Simulation summary

solid Ni(C12H28NP2SeTe)2 (C12H28NP2SeTe has SMILES CC(C)P(=[Se])(N=P([Te-])(C(C)C)C(C)C)C(C)C), molecular crystal, space group P-1, Z = 1 in the primitive cell; r²SCAN-D4//rev-vdW-DF2 (remark: the same calculation in rev-vdW-DF2 missed its lab check on differences between like compounds; melting and decomposition are ignored; this method overstates metal-organics' vapor pressures, on average over tenfold; a very soft mode may overstate the entropy and pressure); log₁₀(P_sat/Pa) at 25 °C: -13.0; log₁₀(P_sat/Pa) at 300 °C: 3.0; log₁₀(P_sat/Pa) at 350 °C: 4.4; log₁₀(P_sat/Pa) at 400 °C: 5.5; temperature for a sublimation pressure of 1 Torr: 545 K
solid-phase ZnCl2, layered P42/nmc phase, primitive cell with Z = 2; r²SCAN-D4//rev-vdW-DF2 (remark: the same calculation in rev-vdW-DF2 missed its lab check on differences between like compounds; melting and decomposition are ignored); log₁₀(P_sat/Pa) at 25 °C: -11.9; log₁₀(P_sat/Pa) at 275 °C: -0.4; log₁₀(P_sat/Pa) at 325 °C: 0.8; log₁₀(P_sat/Pa) at 375 °C: 1.7; temperature for a sublimation pressure of 1 Torr: 671 K
solid Sn(S2CNEt2)2(Me)2, molecular crystal, space group C2/c, 6 formula units per primitive cell; rev-vdW-DF2 (remark: this method missed its lab check on differences between like compounds; melting and decomposition are ignored; this method overstates metal-organics' vapor pressures, on average over tenfold; this functional's sublimation energies depend on the pseudopotentials); log₁₀(P_sat/Pa) at 25 °C: -7.5; log₁₀(P_sat/Pa) at 150 °C: 0.1; log₁₀(P_sat/Pa) at 200 °C: 1.9; log₁₀(P_sat/Pa) at 250 °C: 3.5; temperature for a sublimation pressure of 1 Torr: 478 K
solid In2(OtBu)6, molecular crystal, space group P-1, 1 formula unit per primitive cell, an ordered model of a disordered crystal; PBE0-D4//rev-vdW-DF2 (remark: the same calculation in rev-vdW-DF2 missed its lab check on differences between like compounds; melting and decomposition are ignored; this method overstates metal-organics' vapor pressures, on average over tenfold; a very soft mode may overstate the entropy and pressure); log₁₀(P_sat/Pa) at 25 °C: -1.5; log₁₀(P_sat/Pa) at 125 °C: 3.7; log₁₀(P_sat/Pa) at 175 °C: 5.4; log₁₀(P_sat/Pa) at 225 °C: 6.8; temperature for a sublimation pressure of 1 Torr: 361 K
solid Fe(C6H5O)(C5H5) (C6H5O has SMILES [O-]C=C1C=CC=C1), molecular crystal, P212121, Z = 4 (primitive cell); r²SCAN-D4//rev-vdW-DF2 (remark: the same calculation in rev-vdW-DF2 missed its lab check on differences between like compounds; melting and decomposition are ignored; this method overstates metal-organics' vapor pressures, on average over tenfold); log₁₀(P_sat/Pa) at 25 °C: 0.7; log₁₀(P_sat/Pa) at 75 °C: 2.9; log₁₀(P_sat/Pa) at 125 °C: 4.4; temperature for a sublimation pressure of 1 Torr: 329 K
solid Cu(C8H5F3NO)2 (C8H5F3NO has SMILES [O-]C(=Cc1ccccn1)C(F)(F)F), crystal of discrete molecules packed in P-1, 2 f.u. in the primitive cell; r²SCAN+rVV10//rev-vdW-DF2 (remark: the same calculation in rev-vdW-DF2 missed its lab check on differences between like compounds; melting and decomposition are ignored); log₁₀(P_sat/Pa) at 25 °C: -9.7; log₁₀(P_sat/Pa) at 125 °C: -2.7; log₁₀(P_sat/Pa) at 175 °C: -0.4; log₁₀(P_sat/Pa) at 225 °C: 1.5; temperature for a sublimation pressure of 1 Torr: 518 K
solid-phase Al(NH3)Cl3, molecular solid, SG Pbca, 8 f.u./cell; rev-vdW-DF2 (remark: this method missed its lab check on differences between like compounds; melting and decomposition are ignored; this functional's sublimation energies depend on the pseudopotentials); log₁₀(P_sat/Pa) at 25 °C: -4.1; log₁₀(P_sat/Pa) at 125 °C: 0.5; log₁₀(P_sat/Pa) at 175 °C: 2.1; log₁₀(P_sat/Pa) at 225 °C: 3.3; temperature for a sublimation pressure of 1 Torr: 450 K
solid Zn2(C10H24N3O)2(Me)2 (C10H24N3O has SMILES CN(C)CC([O-])(CN(C)C)CN(C)C), crystal of discrete molecules packed in P21/c, 2 f.u. in the primitive cell; rev-vdW-DF2 (remark: this method missed its lab check on differences between like compounds; melting and decomposition are ignored; this method overstates metal-organics' vapor pressures, on average over tenfold; this functional's sublimation energies depend on the pseudopotentials); log₁₀(P_sat/Pa) at 25 °C: -6.5; log₁₀(P_sat/Pa) at 125 °C: -0.3; log₁₀(P_sat/Pa) at 175 °C: 1.8; log₁₀(P_sat/Pa) at 225 °C: 3.4; temperature for a sublimation pressure of 1 Torr: 458 K
solid Ti(C8H11)Br3 (C8H11 has SMILES Cc1cc[c-](C)c1C), crystal of discrete molecules packed in P-1, 2 f.u. in the primitive cell; PBE0-D4//rev-vdW-DF2 (remark: the same calculation in rev-vdW-DF2 missed its lab check on differences between like compounds; melting and decomposition are ignored; this method overstates metal-organics' vapor pressures, on average over tenfold); log₁₀(P_sat/Pa) at 25 °C: -0.6; log₁₀(P_sat/Pa) at 75 °C: 1.8; log₁₀(P_sat/Pa) at 125 °C: 3.5; log₁₀(P_sat/Pa) at 175 °C: 4.8; temperature for a sublimation pressure of 1 Torr: 357 K
solid As4O6 (SMILES O1[As]2O[As]3O[As]1O[As](O2)O3), molecular crystal, space group Fd-3m, 2 formula units per primitive cell; r²SCAN+rVV10//rev-vdW-DF2 (remark: the same calculation in rev-vdW-DF2 missed its lab check on differences between like compounds; melting and decomposition are ignored); log₁₀(P_sat/Pa) at 25 °C: -7.6; log₁₀(P_sat/Pa) at 175 °C: -0.1; log₁₀(P_sat/Pa) at 225 °C: 1.4; log₁₀(P_sat/Pa) at 275 °C: 2.6; temperature for a sublimation pressure of 1 Torr: 528 K
solid Ru(C6H4N)(C5H5) (C6H4N has SMILES [N-]=C=C1C=CC=C1), molecular crystal, space group P212121, 4 formula units per primitive cell, hypothetical packing copied from the Fe analogue; rev-vdW-DF2 (remark: this method missed its lab check on differences between like compounds; melting and decomposition are ignored; this method overstates metal-organics' vapor pressures, on average over tenfold; this functional's sublimation energies depend on the pseudopotentials); log₁₀(P_sat/Pa) at 25 °C: -1.7; log₁₀(P_sat/Pa) at 50 °C: -0.4; log₁₀(P_sat/Pa) at 100 °C: 1.8; log₁₀(P_sat/Pa) at 150 °C: 3.4; temperature for a sublimation pressure of 1 Torr: 383 K
solid Cu(C7H10F6NO2)2 (C7H10F6NO2 has SMILES COCCNCC([O-])(C(F)(F)F)C(F)(F)F), crystal of discrete molecules packed in P-1, 3 f.u. in the primitive cell; r²SCAN+rVV10//rev-vdW-DF2 (remark: the same calculation in rev-vdW-DF2 missed its lab check on differences between like compounds; melting and decomposition are ignored); log₁₀(P_sat/Pa) at 25 °C: -11.3; log₁₀(P_sat/Pa) at 150 °C: -2.3; log₁₀(P_sat/Pa) at 200 °C: -0.1; log₁₀(P_sat/Pa) at 250 °C: 1.7; temperature for a sublimation pressure of 1 Torr: 537 K
solid Ru(C5H3BrI)(C5H5) (C5H3BrI has SMILES Brc1c[cH-]cc1I), molecular crystal, space group P212121, 4 formula units per primitive cell, hypothetical packing copied from the Fe analogue; rev-vdW-DF2 (remark: this method missed its lab check on differences between like compounds; melting and decomposition are ignored; this method overstates metal-organics' vapor pressures, on average over tenfold; this functional's sublimation energies depend on the pseudopotentials); log₁₀(P_sat/Pa) at 25 °C: -1.3; log₁₀(P_sat/Pa) at 50 °C: 0.1; log₁₀(P_sat/Pa) at 100 °C: 2.2; log₁₀(P_sat/Pa) at 150 °C: 3.8; temperature for a sublimation pressure of 1 Torr: 371 K
solid-phase Zr(BH4)4, molecular crystal, space group P-43m, Z = 1 in the primitive cell; PBE0-D4//rev-vdW-DF2 (remark: the same calculation in rev-vdW-DF2 missed its lab check on differences between like compounds; melting and decomposition are ignored; the crystal has an imaginary mode); log₁₀(P_sat/Pa) at -25 °C: 3.5; log₁₀(P_sat/Pa) at 25 °C: 5.1; log₁₀(P_sat/Pa) at 75 °C: 6.2; temperature for a sublimation pressure of 1 Torr: 218 K
solid Ru(C5F5)(C5H5) (C5F5 has SMILES Fc1c(F)c(F)[c-](F)c1F), molecular crystal, SG P21/m, 2 f.u./primitive cell, hypothetical packing modeled on the Fe analog; r²SCAN+rVV10//rev-vdW-DF2 (remark: the same calculation in rev-vdW-DF2 missed its lab check on differences between like compounds; melting and decomposition are ignored); log₁₀(P_sat/Pa) at 0 °C: -2.6; log₁₀(P_sat/Pa) at 25 °C: -1.2; log₁₀(P_sat/Pa) at 50 °C: 0.1; log₁₀(P_sat/Pa) at 100 °C: 2.0; temperature for a sublimation pressure of 1 Torr: 377 K
solid form of Ga(CH5N)H3 containing the CH5N moiety (SMILES CN), crystal of discrete molecules packed in C2/c, 4 f.u. in the primitive cell; PBE0-D4//rev-vdW-DF2 (remark: the same calculation in rev-vdW-DF2 missed its lab check on differences between like compounds; melting and decomposition are ignored; this method overstates metal-organics' vapor pressures, on average over tenfold); log₁₀(P_sat/Pa) at 0 °C: -1.0; log₁₀(P_sat/Pa) at 25 °C: 0.4; log₁₀(P_sat/Pa) at 50 °C: 1.4; log₁₀(P_sat/Pa) at 100 °C: 3.2; temperature for a sublimation pressure of 1 Torr: 341 K
solid-phase W2Br8S2, crystal of discrete molecules packed in P21/c, 2 f.u. in the primitive cell; r²SCAN-D4//rev-vdW-DF2 (remark: the same calculation in rev-vdW-DF2 missed its lab check on differences between like compounds; melting and decomposition are ignored; the crystal's vibrations may need more k-points); log₁₀(P_sat/Pa) at 25 °C: 0.7; log₁₀(P_sat/Pa) at 75 °C: 2.8; log₁₀(P_sat/Pa) at 125 °C: 4.3; log₁₀(P_sat/Pa) at 175 °C: 5.4; temperature for a sublimation pressure of 1 Torr: 330 K
solid-phase Ta2I10, 1-formula-unit primitive cell of a hypothetical P-1 molecular crystal, packed as in the analogous Nb compound; r²SCAN-D4//rev-vdW-DF2 (remark: the same calculation in rev-vdW-DF2 missed its lab check on differences between like compounds; melting and decomposition are ignored; the crystal's vibrations may need more k-points); log₁₀(P_sat/Pa) at 25 °C: -1.2; log₁₀(P_sat/Pa) at 225 °C: 5.4; log₁₀(P_sat/Pa) at 275 °C: 6.3; log₁₀(P_sat/Pa) at 325 °C: 7.0; temperature for a sublimation pressure of 1 Torr: 372 K
solid Zr(C7H7)(C5H5) (C7H7 has SMILES C1=CC=C[CH-]C=C1), molecular crystal in the Pnma structure, primitive cell containing 4 formula units; r²SCAN-D4//rev-vdW-DF2 (remark: the same calculation in rev-vdW-DF2 missed its lab check on differences between like compounds; melting and decomposition are ignored; this method overstates metal-organics' vapor pressures, on average over tenfold; a very soft mode may overstate the entropy and pressure); log₁₀(P_sat/Pa) at 25 °C: -0.5; log₁₀(P_sat/Pa) at 75 °C: 1.7; log₁₀(P_sat/Pa) at 125 °C: 3.4; log₁₀(P_sat/Pa) at 175 °C: 4.7; temperature for a sublimation pressure of 1 Torr: 359 K
solid Al(C3H9As)Cl3 (C3H9As has SMILES C[As](C)C), molecular crystal, SG P21/m, 2 f.u./primitive cell, hypothetical packing modeled on the Ga analog; r²SCAN-D4//rev-vdW-DF2 (remark: the same calculation in rev-vdW-DF2 missed its lab check on differences between like compounds; melting and decomposition are ignored; this method overstates metal-organics' vapor pressures, on average over tenfold); log₁₀(P_sat/Pa) at 25 °C: -0.3; log₁₀(P_sat/Pa) at 50 °C: 1.0; log₁₀(P_sat/Pa) at 100 °C: 3.0; log₁₀(P_sat/Pa) at 150 °C: 4.5; temperature for a sublimation pressure of 1 Torr: 350 K
solid Sc(iPr-guan)3, crystal of discrete molecules packed in P-1, 2 f.u. in the primitive cell; PBE0-D4//rev-vdW-DF2 (remark: the same calculation in rev-vdW-DF2 missed its lab check on differences between like compounds; melting and decomposition are ignored; this method overstates metal-organics' vapor pressures, on average over tenfold); log₁₀(P_sat/Pa) at 25 °C: -2.8; log₁₀(P_sat/Pa) at 175 °C: 4.1; log₁₀(P_sat/Pa) at 225 °C: 5.4; log₁₀(P_sat/Pa) at 275 °C: 6.5; temperature for a sublimation pressure of 1 Torr: 392 K
solid Al2(NHtBu)2Cl4, molecular crystal, SG P21/c, 2 f.u./primitive cell, hypothetical packing modeled on the Ga analog; r²SCAN-D4//rev-vdW-DF2 (remark: the same calculation in rev-vdW-DF2 missed its lab check on differences between like compounds; melting and decomposition are ignored; this method overstates metal-organics' vapor pressures, on average over tenfold; a very soft mode may overstate the entropy and pressure); log₁₀(P_sat/Pa) at 25 °C: -1.0; log₁₀(P_sat/Pa) at 100 °C: 2.6; log₁₀(P_sat/Pa) at 150 °C: 4.3; log₁₀(P_sat/Pa) at 200 °C: 5.6; temperature for a sublimation pressure of 1 Torr: 361 K
solid C2H10BN (SMILES [BH3-][NH+](C)C), crystal of discrete molecules packed in P21/c, 4 f.u. in the primitive cell; r²SCAN-D4//rev-vdW-DF2 (remark: the same calculation in rev-vdW-DF2 missed its lab check on differences between like compounds; melting and decomposition are ignored); log₁₀(P_sat/Pa) at 25 °C: 1.4; log₁₀(P_sat/Pa) at 75 °C: 3.2; log₁₀(P_sat/Pa) at 125 °C: 4.5; temperature for a sublimation pressure of 1 Torr: 318 K
solid-phase Be(BH4)2, crystallizing as chains in I41cd, with Z = 8 for the primitive cell; rev-vdW-DF2 (remark: this method missed its lab check on differences between like compounds; melting and decomposition are ignored; this functional's sublimation energies depend on the pseudopotentials); log₁₀(P_sat/Pa) at -25 °C: -0.8; log₁₀(P_sat/Pa) at 25 °C: 1.9; log₁₀(P_sat/Pa) at 75 °C: 3.8; temperature for a sublimation pressure of 1 Torr: 303 K
solid In(Me)3, molecular crystal, space group P42/n, 8 formula units per primitive cell; r²SCAN-D4//rev-vdW-DF2 (remark: the same calculation in rev-vdW-DF2 missed its lab check on differences between like compounds; melting and decomposition are ignored; this method overstates metal-organics' vapor pressures, on average over tenfold; the crystal has an imaginary mode; a very soft mode may overstate the entropy and pressure); log₁₀(P_sat/Pa) at -75 °C: -3.0; log₁₀(P_sat/Pa) at -25 °C: 0.6; log₁₀(P_sat/Pa) at 25 °C: 2.9; temperature for a sublimation pressure of 1 Torr: 279 K
solid Zn(C9H16NO)2 (C9H16NO has SMILES CCCCN=C(C)C=C(C)[O-]), crystal of discrete molecules packed in P-1, 2 f.u. in the primitive cell; r²SCAN+rVV10//rev-vdW-DF2 (remark: the same calculation in rev-vdW-DF2 missed its lab check on differences between like compounds; melting and decomposition are ignored); log₁₀(P_sat/Pa) at 25 °C: -6.7; log₁₀(P_sat/Pa) at 125 °C: -0.2; log₁₀(P_sat/Pa) at 175 °C: 2.0; log₁₀(P_sat/Pa) at 225 °C: 3.7; temperature for a sublimation pressure of 1 Torr: 452 K
solid Al(C2H6Te)Br3 (C2H6Te has SMILES C[Te]C), molecular crystal, space group Pbcm, 4 formula units per primitive cell; rev-vdW-DF2 (remark: this method missed its lab check on differences between like compounds; melting and decomposition are ignored; this method overstates metal-organics' vapor pressures, on average over tenfold; this functional's sublimation energies depend on the pseudopotentials); log₁₀(P_sat/Pa) at 25 °C: -2.2; log₁₀(P_sat/Pa) at 75 °C: 0.4; log₁₀(P_sat/Pa) at 125 °C: 2.4; log₁₀(P_sat/Pa) at 175 °C: 3.9; temperature for a sublimation pressure of 1 Torr: 391 K
solid form of W(C2HF6P)(CO)5 containing the C2HF6P moiety (SMILES FC(F)(F)PC(F)(F)F), crystal of discrete molecules packed in P-1, 2 f.u. in the primitive cell; r²SCAN-D4//rev-vdW-DF2 (remark: the same calculation in rev-vdW-DF2 missed its lab check on differences between like compounds; melting and decomposition are ignored; this method overstates metal-organics' vapor pressures, on average over tenfold; a very soft mode may overstate the entropy and pressure); log₁₀(P_sat/Pa) at -50 °C: -1.6; log₁₀(P_sat/Pa) at 0 °C: 2.0; log₁₀(P_sat/Pa) at 25 °C: 3.3; log₁₀(P_sat/Pa) at 50 °C: 4.5; temperature for a sublimation pressure of 1 Torr: 275 K
solid Cr(C8H10)(CO)3 (C8H10 has SMILES Cc1cccc(C)c1), crystal of discrete molecules packed in P21/m, 2 f.u. in the primitive cell; PBE0-D4//rev-vdW-DF2 (remark: the same calculation in rev-vdW-DF2 missed its lab check on differences between like compounds; melting and decomposition are ignored; this method overstates metal-organics' vapor pressures, on average over tenfold); log₁₀(P_sat/Pa) at 25 °C: -0.8; log₁₀(P_sat/Pa) at 50 °C: 0.5; log₁₀(P_sat/Pa) at 100 °C: 2.6; log₁₀(P_sat/Pa) at 150 °C: 4.1; temperature for a sublimation pressure of 1 Torr: 361 K
solid Ni(C6H14PSe2)2 (C6H14PSe2 has SMILES CC(C)P(=[Se])([Se-])C(C)C), crystal of discrete molecules packed in P21/c, 2 f.u. in the primitive cell; r²SCAN-D4//rev-vdW-DF2 (remark: the same calculation in rev-vdW-DF2 missed its lab check on differences between like compounds; melting and decomposition are ignored; this method overstates metal-organics' vapor pressures, on average over tenfold; a very soft mode may overstate the entropy and pressure); log₁₀(P_sat/Pa) at 25 °C: -7.4; log₁₀(P_sat/Pa) at 200 °C: 2.3; log₁₀(P_sat/Pa) at 250 °C: 3.9; log₁₀(P_sat/Pa) at 300 °C: 5.2; temperature for a sublimation pressure of 1 Torr: 467 K
solid Ga2(NMe2)4(Me)2, molecular crystal, space group P21/c, 4 formula units per primitive cell, an ordered model of a disordered crystal; rev-vdW-DF2 (remark: this method missed its lab check on differences between like compounds; melting and decomposition are ignored; this method overstates metal-organics' vapor pressures, on average over tenfold; this functional's sublimation energies depend on the pseudopotentials); log₁₀(P_sat/Pa) at 25 °C: -0.8; log₁₀(P_sat/Pa) at 75 °C: 1.8; log₁₀(P_sat/Pa) at 125 °C: 3.8; temperature for a sublimation pressure of 1 Torr: 355 K
solid In(hfac)(Me)2, molecular crystal, I41/a, Z = 8 (primitive cell), ordered model of the disordered structure; r²SCAN-D4//rev-vdW-DF2 (remark: the same calculation in rev-vdW-DF2 missed its lab check on differences between like compounds; melting and decomposition are ignored; this method overstates metal-organics' vapor pressures, on average over tenfold; the volume may be wrong, to judge by measurements; a free molecule has an imaginary mode); log₁₀(P_sat/Pa) at -50 °C: -1.8; log₁₀(P_sat/Pa) at 0 °C: 1.9; log₁₀(P_sat/Pa) at 25 °C: 3.2; log₁₀(P_sat/Pa) at 50 °C: 4.4; temperature for a sublimation pressure of 1 Torr: 278 K